Calculated properties

According to r²SCAN+rVV10, Br-covered Al(111) at a coverage of 4.8 Br atoms/nm², starting from the clean surface (A = 0.83 nm² per surface cell) (remark: a rebuilt layer, which a real surface needn't reach) has a number of broken back bonds in the cell of 8.
At the r²SCAN+rVV10 level, N-covered Ru(0001) at a coverage of 4.0 N atoms/nm², starting from the clean surface (A = 0.76 nm² per surface cell) shows a number of broken back bonds in the cell of 0.0.
According to r²SCAN+rVV10, O-covered Cu(100) at a coverage of 3.9 O atoms/nm², starting from the clean surface (A = 1.01 nm² per surface cell) has a number of broken back bonds in the cell of 0.0.
At the r²SCAN+rVV10 level, Si(110), H-capped at every top Si atom, with Br in place of 4.8 H per nm² (A = 1.25 nm² per surface cell) shows a number of broken back bonds in the cell of 0.0.
At the r²SCAN+rVV10 level, a-SiO<sub>2</sub> with free OH groups (restructured, HCl uptake of 4.1 molecules nm⁻²) (A = 1.45 nm² per surface cell) (remark: a rebuilt layer, which a real surface needn't reach; one patch of a glass that a learned potential made) shows a number of broken back bonds in the cell of 11.
At the r²SCAN+rVV10 level, initially bare bixbyite In2O3(111), after replacing 6.8 O per nm² by S (A = 1.78 nm² per surface cell) shows a number of broken back bonds in the cell of 0.0.
According to r²SCAN+rVV10, anatase TiO<sub>2</sub>(101) following replacement of oxygen by fluorine on the bare surface, 2.6 O/nm² removed and 2 F added per O (A = 1.16 nm² per surface cell) has a number of broken back bonds in the cell of 0.0.
According to r²SCAN+rVV10, a rearranged form of amorphous Ta2O5 with OH, after adsorbing 6.3 HF per nm² (1.27 nm² cell) (remark: a rebuilt layer, which a real surface needn't reach; one patch of a glass that a learned potential made) has a number of broken back bonds in the cell of 4.
According to r²SCAN+rVV10, AlN(10-10), with one OH on each top Al and one H on each top N, after replacing 6.5 OH per nm² by F (A = 0.93 nm² per surface cell) (remark: the starting surface has a lower form) has a number of broken back bonds in the cell of 0.0.
According to r²SCAN+rVV10, initially bare NiAl(110), after adsorbing 8.7 S per nm² (0.92 nm² cell) (remark: a rebuilt layer, which a real surface needn't reach) has a number of broken back bonds in the cell of 14.
According to r²SCAN+rVV10, initially bare wurtzite ZnO(10-10), after adsorbing 4.5 HF per nm² (1.34 nm² cell) (remark: a rebuilt layer, which a real surface needn't reach) has a number of broken back bonds in the cell of 6.
According to r²SCAN+rVV10, rearranged bare monoclinic HfO<sub>2</sub>(001) after replacement of 5.7 O/nm² with 2 F each (A = 1.05 nm² per surface cell) has a number of broken back bonds in the cell of 0.0.
At the r²SCAN+rVV10 level, fluorinated α-Al2O3(0001), with 15.3 bridging F per nm², after adsorbing 5.8 HF per nm² (1.37 nm² cell) (remark: a rebuilt layer, which a real surface needn't reach) shows a number of broken back bonds in the cell of 8.
According to r²SCAN+rVV10, hydroxylated rutile SnO2(110), with 4.7 terminal OH and 4.7 bridging OH per nm², after replacing 2.3 OH per nm² by F (A = 1.29 nm² per surface cell) (remark: sensitive to the slab's thickness) has a number of broken back bonds in the cell of 0.0.
According to r²SCAN+rVV10, bare RuAl(110) following nitrogen adsorption, 8.0 × 10¹⁴ cm⁻² N added (A = 1.00 nm² per surface cell) (remark: r2SCAN+rVV10's magnetism here may be an artefact; this coverage is unstable against its neighbours, or a lower structure was missed) has a number of broken back bonds in the cell of 0.0.
At the r²SCAN+rVV10 level, an initially adsorbate-free β-Ga<sub>2</sub>O<sub>3</sub>(010) surface in a rearranged configuration, with O atoms replaced at an areal density of 2.9 nm⁻², each by 2 F (A = 1.37 nm² per surface cell) (remark: a rebuilt layer, which a real surface needn't reach) shows a number of broken back bonds in the cell of 18.